Simulation summary

| Crystal | Space group | Functional | Result |
|---|---|---|---|
| TaV$_2$W$_3$ | P4/mmm | PBEsol | single-crystal elastic constant C33 386.7 GPa; single-crystal elastic constant C44 55.63 GPa; isotropic Poisson ratio (VRH) 0.377; v$_L$ (polycrystal) 4.793 km/s; S-wave velocity of the polycrystalline material 2.127 km/s; θ$_D$ from the mean sound velocity 289.8 K |
| TiPdGe | P63mc | PBEsol | single-crystal elastic constant C33 167.9 GPa; single-crystal elastic constant C44 58.50 GPa; isotropic Poisson ratio (VRH) 0.328; v$_L$ (polycrystal) 5.317 km/s; S-wave velocity of the polycrystalline material 2.688 km/s; θ$_D$ from the mean sound velocity 359.2 K |
| Y2ScGe2 | P4/mbm | PBEsol | single-crystal elastic constant C33 144.0 GPa; single-crystal elastic constant C44 77.32 GPa; isotropic Poisson ratio (VRH) 0.223; v$_L$ (polycrystal) 5.401 km/s; S-wave velocity of the polycrystalline material 3.224 km/s; θ$_D$ from the mean sound velocity 378.1 K |
| Nb$_2$Pt | P4/nmm | r2SCAN | single-crystal elastic constant C33 327.0 GPa; single-crystal elastic constant C44 51.23 GPa; isotropic Poisson ratio (VRH) 0.363; v$_L$ (polycrystal) 4.866 km/s; S-wave velocity of the polycrystalline material 2.255 km/s; θ$_D$ from the mean sound velocity 292.9 K |
| NbNiAl2 | I-4m2 | PBEsol | single-crystal elastic constant C33 199.5 GPa; single-crystal elastic constant C44 50.97 GPa; isotropic Poisson ratio (VRH) 0.355 |
| V2Fe | P-3m1 | PBEsol | single-crystal elastic constant C33 347.3 GPa; single-crystal elastic constant C44 134.2 GPa; isotropic Poisson ratio (VRH) 0.313; v$_L$ (polycrystal) 7.143 km/s; S-wave velocity of the polycrystalline material 3.727 km/s; θ$_D$ from the mean sound velocity 546.9 K |
| Nb5S2 | I4/mmm | PBEsol | single-crystal elastic constant C33 161.8 GPa; single-crystal elastic constant C44 12.22 GPa; isotropic Poisson ratio (VRH) 0.366 |
| Ti$_6$PtTe$_2$ | P$\bar{6}$2m | PBEsol | single-crystal elastic constant C33 190.8 GPa; single-crystal elastic constant C44 62.99 GPa; isotropic Poisson ratio (VRH) 0.315; v$_L$ (polycrystal) 5.251 km/s; S-wave velocity of the polycrystalline material 2.730 km/s; θ$_D$ from the mean sound velocity 349.8 K |